Simulation summary

With r2SCAN, we obtain for F on O's site next to Zr on La's site in hexagonal La2O3 in P-3m1 (charge +2, on the O site with 6 La at 2.73 Å) (remark: such values missed their lab check, which had only other elements) an initial-state shift in La 3d core-electron binding energy (ΔCEBE) from its perfect-crystal value, for a single atom 3.0 Å from the defect center of 0.27 eV, an initial-state La 3d core-level binding-energy shift relative to the perfect crystal (single atom 3.1 Å from the defect center, lower value of the 2 inequivalent sites at that distance) of 0.31 eV, an initial-state chemical shift of the lanthanum 3d binding energy, referenced to the perfect lattice, for the atom with the higher value of 2 distinct kinds lying 3.1 Å from the centre of the defect of 0.39 eV, an initial-state shift in La 3d core-electron binding energy (ΔCEBE) from its perfect-crystal value, for a single atom 3.2 Å from the defect center of 0.26 eV, an initial-state shift in La 3d core-electron binding energy (ΔCEBE) from its perfect-crystal value, for a single atom 4.0 Å from the defect center of 0.40 eV and an initial-state shift in La 3d core-electron binding energy (ΔCEBE) from its perfect-crystal value, for a single atom 4.2 Å from the defect center of 0.17 eV.